Computed values

Within DFT (r2SCAN), tetragonal CoPdSi (P4/nmm) is found to have a density of states N(E) averaged over approximately EF ± 0.2 eV of 0.474 states/eV per atom.
Li2CaAg2As2 (R-3m) was studied in DFT (PBEsol), where its density of states N(E) averaged over approximately EF ± 0.2 eV equals 0.132 states/eV per atom.
cubic NiAl2 (Fm-3m) (at the lattice parameters of PdAl2) was studied in DFT-LDA, where its density of states N(E) averaged over approximately EF ± 0.2 eV equals 0.466 states/eV per atom, its Fermi-surface average of vF equals 8.661 10⁵ m/s, its max. atomic spin moment ms equals 0.000 Bohr magnetons, its ν_VRH equals 0.229, its polycrystalline P-wave velocity equals 5.761 km/s and its shear sound speed (polycrystalline) equals 3.416 km/s.
tetragonal CoCu3 (I4/mmm) was studied in DFT (PBEsol), where its density of states N(E) averaged over approximately EF ± 0.2 eV equals 1.227 states/eV per atom, its Fermi-surface average of vF equals 1.835 10⁵ m/s, its spin polarisation of the electronic states near the Fermi level equals -74.75 %, its max. atomic spin moment ms equals 1.337 Bohr magnetons, its MAE per atom (> 0 for easy axis) equals 0.028 meV/atom and its uniaxial magnetocrystalline anisotropy constant Ku (positive for easy axis) equals 0.402 MJ/m³.
Within optB86b-vdW, rhombohedral Ta5Cr2 (R-3m) (+0.75% (0001) biaxial strain) is found to have a density of states N(E) averaged over approximately EF ± 0.2 eV of 1.071 states/eV per atom.
Within rVV10, L12 PtCu3 (under uniaxial strain of -1.5% in the [110] direction) is found to have a density of states N(E) averaged over approximately EF ± 0.2 eV of 0.467 states/eV per atom, an E(ε) − E(0) of 1.444 meV/atom and a uniaxial stress (tension positive) of -2.405 GPa.
Within DFT (PBEsol), ZrSi3C2Ge2 (P-4m2) is found to have a density of states N(E) averaged over approximately EF ± 0.2 eV of 0.344 states/eV per atom.
monoclinic HfSnSeTe3 (Pm) was studied in r2SCAN+rVV10, where its density of states N(E) averaged over approximately EF ± 0.2 eV equals 0.225 states/eV per atom, its Voigt–Reuss–Hill shear modulus equals 13.07 GPa, its Young's modulus E in the Hill approximation equals 33.29 GPa and its ν_VRH equals 0.274.